According to HSE06 hybrid DFT, Sb on Si's site next to interstitial C in diamond cubic Si (Fd-3m) (charge +2, spin 1/2, about Cs symmetry, nucleus: Si with 1 C at 1.82 Å, 2 Si at 2.33 Å and 1 Sb at 2.68 Å, 1.82 Å from the atom with the most spin) (remark: the isotropic part lacks core polarization) has a ²⁹Si principal hyperfine coupling constant (smallest in magnitude) of 37.6 MHz, an intermediate-magnitude principal value of the ²⁹Si hyperfine tensor of 38.7 MHz and a largest-magnitude principal value of the ²⁹Si hyperfine tensor of 39.3 MHz.